First-principles data

We ran r²SCAN on BeCdGe2P4 in I-4, no. 82 (remark: without LO-TO splitting) and found that its highest optical phonon frequency at Γ is 518 cm-1.